{"compound": "SiNH", "space_group": "Iba2", "method": "evGW0", "calculated band gap [eV]": 7.93}
{"compound": "barium promethium bismuth oxide (Ba₂PmBiO₆)", "space_group": "C2/m", "method": "r2SCAN", "remark": "4f moments left out", "magnetic moment [μB/atom]": 0.00}
{"compound": "Be1 Cu2 Si1 Te4", "space_group": "I4̄", "method": "r2SCAN", "magnetic moment [μB/atom]": 0.00}
{"compound": "Bi6 Ca3 Cl8 Te2", "space_group": "R3̄m", "method": "r2SCAN+rVV10", "volume [Å³/atom]": 31.4}
{"compound": "yttrium nickel silicide (YNi₂Si₂)", "space_group": "I4/mmm", "method": "r2SCAN+rVV10", "formation energy [eV/atom]": -0.89}
{"compound": "manganese hafnium nitride (Mn₃Hf₂N₄)", "space_group": "P3m1", "method": "a learned potential, which relaxed it where DFT didn't", "volume, as a learned potential alone relaxes it [Å³ per atom]": 12.59, "formation energy, as a learned potential alone relaxes it [eV per atom]": -1.031, "energy above rivals, as a learned potential alone relaxes it [meV per atom]": 47}
{"compound": "Ca2TaN3", "space_group": "Cc", "method": "PBE", "density [g/cm³]": 6.02, "energy above competing phases [meV/atom]": 17, "cohesive energy [eV/atom]": 5.88}
{"compound": "copper cobalt oxide (Cu₅Co₃O₈)", "space_group": "R3̄m", "method": "r2SCAN", "largest atomic moment [μB]": 0.90, "magnetisation [T]": 0.00, "lead of parallel spins over the best other order [meV per magnetic atom]": -37}
{"compound": "Cu1 F7 Sb1", "space_group": "Imma", "method": "PBE", "magnetic moment [μB/atom]": 0.00}
{"compound": "beryllium fluoride (BeF₂)", "space_group": "I4̄3m", "expt.": "BeF2 (amorphous): bulk modulus 19 GPa (adiabatic)", "method": "r2SCAN", "bulk modulus [GPa]": 8}
{"compound": "Br1 La1 S1", "space_group": "P2₁/c", "expt.": "Br1 La1 S1 (CeSI type, orthorhombic, Pbca): density 4.72 g/cm³ (X-ray density)", "method": "PBE", "density [g/cm³]": 4.55, "energy above competing phases [meV/atom]": -23, "cohesive energy [eV/atom]": 5.05}
{"compound": "vacancy-ordered double perovskite Cs2TeBr6", "space_group": "Fm-3m", "method": "PBE", "formation energy [eV/atom]": -1.11}
{"compound": "CsHf3TlBi4", "space_group": "P6/mmm", "system": "no spin", "method": "r2SCAN", "bulk modulus [GPa]": 25}
{"compound": "cesium scandium iodide (CsScI₃)", "space_group": "P6₃/mmc", "method": "r2SCAN+rVV10", "volume [Å³/atom]": 39.9}
{"compound": "Br4 Cl3 Mo2 Rb1", "space_group": "P2/c", "method": "r2SCAN+rVV10", "magnetic moment [μB/atom]": 0.00}
{"compound": "manganese cobalt nitride (MnCo₂N)", "space_group": "C2", "method": "r2SCAN", "formation energy [eV/atom]": -0.02}
{"compound": "Y2Cu2Tl", "space_group": "Cmmm", "method": "r2SCAN", "calculated band gap [eV]": 0.00}
{"compound": "α-quartz SiO2", "space_group": "P3221", "expt.": "density 2.65 g/cm³ (β-quartz (low-temperature form, trigonal), 293 K), cohesive energy 6.41 eV per atom (α-quartz)", "method": "r2SCAN", "density [g/cm³]": 2.63, "cohesive energy [eV/atom]": 6.47}
{"compound": "vacancy-ordered double perovskite Rb₂ZrI₆", "space_group": "Fm3̄m", "method": "HSE06", "calculated band gap [eV]": 2.54}
{"compound": "La-Cu-Ga compound La₂CuGa₃", "space_group": "P6/mmm", "method": "r2SCAN+rVV10", "magnetic moment [μB/atom]": 0.00}
{"compound": "Ca3U2O9", "space_group": "C2/c", "method": "r2SCAN+rVV10", "formation energy [eV/atom]": -3.27}
{"compound": "copper telluride (Cu₅Te₂)", "space_group": "R3̄m", "method": "rev-vdW-DF2", "density [g/cm³]": 7.78, "energy above competing phases [meV/atom]": 17, "states at Fermi level [per eV per atom]": 0.39}
{"compound": "silver gold sulfide (Ag₃Au₅S₄)", "space_group": "P1", "method": "r2SCAN+rVV10", "formation energy [eV/atom]": -0.07}
{"compound": "silver cadmium indium selenide (AgCd₂InSe₄)", "space_group": "I4̄2m", "method": "HSE06", "calculated least direct gap [eV]": 1.19}
{"compound": "(PCl3)(POCl3)", "space_group": "P-1", "method": "r2SCAN+rVV10", "formation energy [eV/atom]": -1.09}
{"compound": "F3 H1 Mn2 O1", "space_group": "Pm", "method": "r2SCAN+U+rVV10", "density [g/cm³]": 3.87}
{"compound": "Ca2RuO3Cl", "space_group": "Pmc21", "method": "r2SCAN+rVV10", "remark": "the magnetic order is undecided", "magnetic moment [μB/atom]": 0.14}
{"compound": "Cd2 P2 Sr2 Te1", "space_group": "R3̄m", "method": "HSE06", "calculated band gap [eV]": 1.56}
{"compound": "W-Ni compound WNi₃", "space_group": "Pmmn", "method": "r2SCAN", "formation energy [eV/atom]": -0.07}
{"compound": "rubidium zinc gold selenide (RbZnAuSe₂)", "space_group": "Cmme", "method": "HSEsol", "formation energy [eV/atom]": -0.81}
{"compound": "orthorhombic CaHfO3", "space_group": "Pnma", "system": "gap: HSE06, wavelength: 589, thickness: 500", "method": "r2SCAN+rVV10 with independent particles and HSE06's gap, at 589 nm", "refractive index at 589 nm, if that lies below the direct gap": 1.99, "birefringence at 589 nm, if that lies below the direct gap": 0.017}
{"compound": "Na2NiTiO4", "space_group": "P2/m", "method": "r2SCAN+U", "magnetic moment [μB/atom]": 0.00}